DFT results

Sb₄Se₃Te₃, ultrathin sheet | HSE06@PBE (remark: doubtful) | electron affinity: 4.43 eV
Sb₂Se₃ (diantimony triselenide), ultrathin sheet | LDA | electron affinity: 4.80 eV
ScIn₃Te₄, (100)-cut slab, approximately 8 Å thick, with S on the outermost Te sites | HSE06 | electron affinity: 4.61 eV
MgZn2Te3, (100) film, about 11 Å thick ({110} on the underlying cubic axes) | PBE+D4 | electron affinity: 3.33 eV
LiBiCl₂Br₂ in Cmmm, ultrathin sheet, 2L | PBEsol+D3(BJ) | electron affinity: 4.02 eV
BiSb in R3m, (11-20) surface, 6.7 Å film | PBE | electron affinity: 4.26 eV
In₂NAs(112̄0) in R3m, 7.7-Å-thick slab | r²SCAN | electron affinity: 4.53 eV
Ta₂O₅ (ditantalum pentoxide) in Pmmn, (010) face, 13.1-Å-thick slab | PBEsol | electron affinity: 4.86 eV; vs measured: Ta2O5 (phase not stated): electron affinity = 3.2 eV
diamond (carbon), (111) face, hydrogen-terminated film, 10.3 Å thick | r²SCAN | electron affinity: 0.40 eV
ZnBi2O6 in P42/mnm, (001) surface, 5.0 Å film | WC | electron affinity: 6.07 eV
BiSb3Se4Te2 in Pm, sheet, 2 layers | SCAN (remark: doubtful) | electron affinity: 4.83 eV
3R-MoSe2 in R3m, sheet, 1 layer | HSEsol | electron affinity: 3.67 eV
tetragonal plumbous oxide, ultrathin sheet, 1L | WC | electron affinity: 1.64 eV
GaAlSe₃(010) in Cm, 7.6-Å-thick slab | vdW-DF | electron affinity: 4.16 eV
TiS2 in P63/mmc, sheet, 1 layer | rev-vdW-DF2 | electron affinity: 6.20 eV
SnSiGe2 in I-42d, (110) surface, 6.2 Å film, hydrogen-capped | HSE06@PBE | electron affinity: 3.06 eV